First-principles data

Within PBEsol+U, MnTe (R-3m) is found to have a total magnetic moment per atom of 0.00 μB/atom. ZrSi3O8 (C2) was studied in GGA-PBEsol, where its electron effective mass equals 0.68 m_0. NbTaCN (P4/mmm, #123) (+2.4% biaxial strain in the (100) plane) was studied in r²SCAN, where its c-axis lattice parameter equals 4.564 Å, its ρ_calc equals 11.03 g/cm³, its avg. NN distance r_NN equals 2.224 Å, its smallest first-neighbour distance of nitrogen equals 2.224 Å, its maximum distance from N to its first-shell neighbors equals 2.282 Å and its out-of-plane strain ε_⊥ for the (100) orientation equals -1.637 %. As measured, FeBiO3 (perovskite) has a saturation moment per atom of 0.01 μB (in a saturating field, 5 K, weak ferromagnetism of canted antiferromagnet, epitaxial film, SQUID magnetometry). Within r²SCAN, FeBiO₃ (R3c, #161) (spins ferromagnetic) is found to have a total magnetic moment per atom of 0.94 μB/atom. Fe3SSe2 (P4/nmm) (-1.6% biaxial strain in the (001) plane) was studied in rev-vdW-DF2, where its lattice parameter a equals 3.567 Å, its c-axis lattice parameter equals 16.11 Å, its ρ_calc equals 5.792 g/cm³, its avg. NN distance r_NN equals 2.225 Å, its smallest first-neighbour distance of iron equals 2.153 Å and its maximum distance from Fe to its first-shell neighbors equals 2.523 Å. Within optB88-vdW, SnTiBa₂O₆ (Amm2, #38) is found to have a volume of 14.2 Å3/atom. Within PET-OMat-S (machine-learned potential), ordered Fe₃Sn₀.₅Ge₀.₅C (P4/mmm, #123) is found to have a lowest zone-centre optic mode frequency (negative when imaginary) of 114.9 cm⁻¹. CuAu-ordered GaAlAs2 (P-4m2) was studied in rSCAN, where its reciprocal of the direction-averaged inverse hole effective mass equals 0.194 m_0. Within GGA-PBEsol, a 2D form of BN (+3% biaxial strain in its plane) is found to have a theoretical direct gap E_g,dir of 4.422 eV. Within GFN1-xTB (tight binding), Ga₃InN₃As (P3m1, #156) (+2.4% uniaxial strain along [0001], other dimensions held) is found to have a strain energy of 4.289 meV atom⁻¹ and a uniaxial normal stress (compression negative) of 3.416 GPa. ordered In₀.₂₅Ga₀.₂₅Al₀.₅N (I4̄, #82) (-2.4% uniaxial strain along [100]) was studied in LDA, where its volume equals 11.4 Å3/atom. Measurements on SiC (6H, P63mc) at ambient pressure find a hole mass of 1 m_e (single overall value). 10H-SiC (P3m1) (at 15 GPa) was studied in GFN1-xTB (tight binding), where its reciprocal of the direction-averaged inverse hole effective mass equals 1.075 m_0.